Simulation summary

With r2SCAN+rVV10, we obtain for a neutral cobalt vacancy (V(Co)) (next to 9 Co and 3 Zn) in Co3Zn (P-6m2, #187) (36-site supercell) a near-Fermi-level density of states (DOS, window half-width ≈ 0.4 eV) of 0.737 states/eV per atom, a degree of spin polarisation around EF of -61.21 %, a net spin magnetic moment per cell of 45.73 μB and a highest spin moment of any atom of 1.954 μB.
Calculations on NbMo3S4Se4 (Pmm2) with r2SCAN+D3(BJ) yield a near-Fermi-level density of states (DOS, window half-width ≈ 0.4 eV) of 0.321 states/eV per atom.